formula & symmetry & system & functional & remark & result \\
\hline
gaseous Ru(CO)3(OH2)⁺ & - & doublet, cation of: aquatricarbonylruthenium & ωB97X-D3(BJ) & - & vibrational zero-point energy 1.362 eV \\
gaseous SiH3(OH) & - & - & PBE0-D3(BJ) & - & magnitude of the dipole moment 1.28 D; HOMO eigenvalue -8.76 eV; computed HOMO–LUMO gap 8.26 eV; zero-point energy (ZPE) 100.8 kJ mol⁻¹; standard molar entropy S°_m(298 K) 258 J/(mol K); strongest IR band position (harmonic) 2205 cm-1 \\
Ba-doped monoclinic HfO$_{2}$ (P21/c) with Ba on 9.38% of cation sites and charge-compensating vacancies on 4.69% of O sites & - & stress-free, one quasi-random Hf29Ba3O61 cell & hybrid DFT (HSE06) & - & mean static relative permittivity at constant strain 18.4; lowest principal static dielectric constant at constant strain 15.8; intermediate principal component of the static permittivity tensor (clamped) 18.8; greatest principal value of the static relative permittivity tensor at zero strain change 20.8 \\
SrHfO$_{3}$ perovskite & - & (110) film at 0% biaxial strain, space group P-1, pseudocubic axes a ≤ b, single domain at 0 K and fixed strain & r2SCAN+rVV10 with PBEsol's Born charges and ε∞ & not checked against measurements & mean zero-frequency dielectric permittivity ε(0) 27.6; out-of-plane static dielectric constant 27.8; static dielectric constant along a 28.3; b-axis static k value 27.3; c-axis static κ 27.1 \\
amorphous HfO$_{2}$ surface with an OH density of 6.7 nm⁻² & - & reaction O-[C4H12NSi]* + HfCp(NMe2)3 → O-Hf(C5H5)(NMe2)2* + [C4H12NSi]NMe2 (HfCp(NMe2)3 = (cyclopentadienyl)tris(dimethylamido)hafnium) at a full inhibitor layer of bis(dimethylamino)dimethylsilane (bound by SiMe2(NMe2)2 + H* → SiC4H12N* + C2H7N; 1.7 per nm²), less one molecule per cell,, 1.19 nm² cell, gas at 10 Pa & transition-state theory on optB88-vdW//r2SCAN+rVV10 & not checked against measurements; from a constrained structure, not a true saddle; one patch of a glass that a learned potential made; with estimated vibrations & log10(r$_{net}$ / s⁻¹) per site at 150 °C, competing reactions neglected -17.5; log10(r$_{net}$ / s⁻¹) per site at 250 °C, competing reactions neglected -12.8; log10(r$_{net}$ / s⁻¹) per site at 350 °C, competing reactions neglected -11.4 \\
dissociation of adsorbed CH$_{2}$N into CH$_{2}$* and N* on Si-terminated t-WSi$_{2}$(112) (tetragonal) & - & - & harmonic transition-state theory on r2SCAN+rVV10//rev-vdW-DF2 & the same calculation in rev-vdW-DF2 missed its lab check on barriers; the surface itself rearranges & log10 of the forward rate constant in s⁻¹ at 200 °C 2.3; log10 of the forward rate constant in s⁻¹ at 300 °C 4.2; log10 of the forward rate constant in s⁻¹ at 400 °C 5.5; log10 of the site-normalized backward rate constant in s⁻¹ at unit coverages, 300 °C -0.9 \\
vacancy-compensated Ba-doped Pca2₁ ZrO$_{2}$, Ba on 3.12% of cation sites and vacancies on 1.56% of O sites & - & (001) film at -2% biaxial strain, one quasi-random Zr31BaO63 cell, uniform polarization reversal with the polar and spacer layers swapping roles & HSE06 on r2SCAN+rVV10 geometries & not checked against measurements & polarisation switching barrier 58.8 meV per formula unit \\
amorphous InGaZnO4 & - & In atom (bonded to 5 O at 2.10 to 2.27 Å), defect-free, quenched sample 3 & HSE06 on r2SCAN geometries & such values missed their lab check, which had only other elements; a learned potential made the glass & indium-115 quadrupolar coupling C_Q 97 MHz \\
H_i in a-In-Ga-O (In:Ga = 1:1) & - & - & HISS & a learned potential made the glass; leaves out levels buried in the valence band & SD over sites of the filled KS level of H, q = -1 0.27 eV \\
gas-phase reaction Ti(C5Me5)(OMe)3 + HF → TiF(OMe)3 + C5Me5H & - & - & transition-state theory on r2SCAN-D4//PBE0-D3(BJ) & not checked against measurements; the barrier from the reactants' complex may be much higher & log10(k′/s⁻¹), with k′ the pseudo-first-order rate constant at 100 Pa co-reactant and 200 °C -2.8; log10(k′/s⁻¹), with k′ the pseudo-first-order rate constant at 100 Pa co-reactant and 300 °C -1.9; log10(k′/s⁻¹), with k′ the pseudo-first-order rate constant at 100 Pa co-reactant and 400 °C -1.2 \\
bond cleavage in adsorbed (CH$_{3}$)$_{3}$CNH$_{2}$ yielding (CH$_{3}$)$_{3}$CNH* + H* on the Mo/Si termination of tetragonal MoSi$_{2}$(110) & - & - & RPBE//rev-vdW-DF2 & not checked against measurements & ΔE$_{rxn}$ (species adsorbed separately) 0.54 eV \\
zinc-blende InAs & F-43m & Pb on In's site, in the growth that favours it most, with chemical potentials relative to the elements of -0.17 eV for Pb and -0.72 eV for In & r2SCAN+rVV10 with HSE06 band edges + a hydrogenic model with r2SCAN's band mass & not checked against measurements & E$_{f}$(q = 0, E$_{F}$ = E$_{VBM}$) 0.49 eV \\
the gas-phase dissociative ionization e⁻ + PO(OH)2 → PO(OH)⁺ + OH + 2 e⁻ & - & - & r2SCAN-D4//ωB97X-D3(BJ) & not checked against measurements & thermodynamic threshold energy at 0 K 13.24 eV \\
polar dissociation of an isolated GaH(NH$_{3}$) molecule to Ga(NH$_{3}$)⁺ and H⁻ by electron impact & - & - & r2SCAN-D4//ωB97X-D3(BJ) & not checked against measurements & thermodynamic threshold energy at 0 K 7.21 eV \\
SrCu2Ga & R-3m & averaged over orientations, single crystal with fully diffuse surfaces & r2SCAN + SOC + a Boltzmann size-effect model & not checked against measurements; its bulk resistivity comes from a calculation that missed its lab check & square-wire resistivity at 295 K and 5 nm linewidth 90.6 μΩ-cm; square-wire resistivity at 295 K and 10 nm linewidth 62.1 μΩ-cm; square-wire resistivity at 295 K and 20 nm linewidth 47.4 μΩ-cm; square-wire resistivity at 295 K and 50 nm linewidth 38.9 μΩ-cm \\
SiF$_{2}$ adsorbed on the clean Mo(110) surface & - & coverage 0.89 per nm², intact & vdW-DF2 & the same calculation in r2SCAN+rVV10 missed its lab check & binding energy to the surface (negative if bound) -1.68 eV \\
process H$_{2}$O$_{2}$ + GeH$_{2}$(SiH$_{3}$)$_{2}$ → GeH$_{2}$(OOH)(SiH$_{3}$) + SiH$_{4}$ in the aqueous phase & - & undissociated molecules at 1 mol/L in pure water, no explicit solvent & ωB97M-V/SMD//B3LYP-D4 & checked against only a few measurements & Gibbs free energy of reaction at 25 °C 2.1 kJ mol⁻¹; electronic reaction energy 8.7 kJ mol⁻¹ \\
4H polytype of SiC (P6₃mc) with germanium substituted for 2.08% of its carbon atoms (1.0×10²¹ dopants per cm³) & - & periodic array of neutral dopants, site beside 4 Si (quasi-cubic), at the undoped r2SCAN lattice, site symmetry 3m, no spin-orbit coupling & HSE06 on r2SCAN geometries & not checked against measurements; another form is close in energy, and other methods may prefer it; other states lie between the host-like edges & computed gap between occupied and unoccupied bands of the doped supercell at the sampled k-points 2.704 eV \\
gaseous GeMe(NH2)2 & - & name: diamido(methyl)germanium & ωB97M-V//ωB97X-D3(BJ) & - & Ge 4p character of the orbital vacated on vertical ionization 37 %; N 2p character of the orbital vacated on vertical ionization 29 %; Ge 4s character of the orbital vacated on vertical ionization 17 %; C 2p character of the orbital vacated on vertical ionization 7 %; hole-orbital weight outside the occupied free-atom shells (vertical ionization) 5 %; RMS radius of the vertically ionized orbital 1.9 Å \\
gas-phase dissociation TaCl(OEt)⁺ → Ta(OEt)⁺ + Cl & - & - & ωB97M-V//ωB97X-D3(BJ) & not checked against measurements; a ground state's spin is unsure & ΔE$_{diss}$(0 K) 4.78 eV \\
polar o-HfO$_{2}$ with 50% of the cations replaced by Zr & - & stress-free, one quasi-random Hf16Zr16O64 cell & r2SCAN+rVV10 & - & mean atomic charge of Zr from Bader analysis 2.69 e; mean atomic charge of Hf from Bader analysis 2.73 e; mean atomic charge of O from Bader analysis -1.36 e \\
Cu$_{4}$InY & No. 216 & r2SCAN structure & DFT (PBEsol) & its Fermi surface is small, so slight doping could change this greatly & ballistic-limit conductance per cross-sectional area, current crossing the (001) plane 0.0401 ×10¹⁵ S/m²; ballistic-limit conductance per cross-sectional area, current crossing the (110) plane 0.0418 ×10¹⁵ S/m²; ballistic-limit conductance per cross-sectional area, current crossing the (111) plane 0.0420 ×10¹⁵ S/m² \\
isolated system of one neutral cesium atom and one neutral lanthanum atom & - & lowest electronic state found, classical scattering by the repulsive part of the potential, by centre-of-mass energy & scalar-relativistic CCSD(T) & not checked against measurements; less sure, as one determinant describes the pair poorly & transport cross-section σ$_{tr}$ at E = 100 eV 7.03 Å²; transport cross-section σ$_{tr}$ at E = 300 eV 4.22 Å² \\
the C54 TiSi2(001) / CsCl-type RhAl(110) junction & - & listed from the bottom up, matched at 5:8 surface cells, strained by up to 1%, each crystal's close-packed rows turned from the last one's by 23°, with a the shortest axis and c the longest & PBEsol + Landauer transport & the same calculation in r2SCAN missed its lab check on sharp joins of pure metals; an idealized interface & area-normalized resistance 4.71 fΩ m²; mean probability of reflection for electrons arriving from the underlying TiSi$_{2}$ 72.3 %; mean electron reflection probability for incidence from the upper RhAl 65.3 %; G/A (Landauer) 0.1460 ×10¹⁵ S/m² \\